With PBEsol on r²SCAN geometries, we obtain for one impact of a neutral 25 eV Ar atom on bare Cu(111) (incident along the normal, aimed at a point 0.1 Å from the highest Cu atom, on a line that passes 0.10 Å from Cu at the top and 1.36 Å from Cu 2.1 Å below the top, slab at 0 K, at the moment of the greatest force on the projectile) (remark: not checked against measurements; one trajectory, not a mean) an E_pot relative to the resting slab plus the isolated projectile of 15.45 eV. Calculations on an O atom (neighbours Zn at 1.93 Å (which has 4 O), Zn at 1.97 Å (4 O), In at 2.09 Å (5 O); 2.53 Å from the defect) at interstitial H (charge 0; as H on metal; nearest metals Zn at 1.7 Å, In at 2.2 Å, Zn at 2.3 Å, In at 2.6 Å and Zn at 2.9 Å) in a-InZnO (In:Zn = 1:1) with r2SCAN (remark: a learned potential made the glass; the structure isn't a minimum in HSE06; this form is never the stable one in HSE06) yield a contact hyperfine parameter for O-17 of -17.8 MHz, a ¹⁷O hyperfine tensor eigenvalue closest to zero of 1.3 MHz, an intermediate-magnitude principal value of the ¹⁷O hyperfine tensor of 1.6 MHz and a ¹⁷O hyperfine tensor eigenvalue of greatest magnitude of -56.2 MHz.